We ran r²SCAN on Ru6Ga5Ge in Cmmm and found that its heat of formation is -0.32 eV per atom.
We ran r²SCAN+U on Ni2O(PO4) in I41/amd and found that its net magnetization is 0.38 μB/atom.
We ran HSE06 on K2TlTaO4 in Fmm2 and found that its calculated smallest direct band-gap energy Eg,dir is 4.43 eV, its calculated fundamental gap including spin–orbit effects is 3.79 eV and its calculated minimum direct band gap with spin-orbit coupling is 4.17 eV.
When NiAuAs4 in P21/c is calculated with r²SCAN, the lightness (L*) is 81, the a* coordinate in CIELAB color space is 0.00, the colour coordinate b* is -2 and the chroma in the CIE L*a*b* colour space is 2.
We ran r²SCAN on ZrNi6Si4 in P-6m2 and found that its modulus of rigidity is 85.1 GPa, its E-modulus is 224 GPa, its Poisson coefficient is 0.32, its ρ_calc is 6.97 g/cc, its bulk modulus B is 204 GPa and its AU is 0.11.
We ran r²SCAN on Zr3Rh5 in Cmcm and found that its heat of formation is -0.86 eV per atom.
We ran r²SCAN on Ba2HfZrO6 in Fm-3m and found that its Ba-site Vzz is 0.00 ×10²¹ V/m², its Hf-site Vzz is 0.00 ×10²¹ V/m², its Zr-site Vzz is 0.00 ×10²¹ V/m², its O-site Vzz is -0.63 ×10²¹ V/m², its asymmetry parameter of the electric field gradient at O is 0.00 and its O quadrupolar coupling magnitude is 0.393 MHz.
We ran r²SCAN on Ba3Au3Zn8 in Immm and found that its density of states at the Fermi level is 0.44 per eV per atom.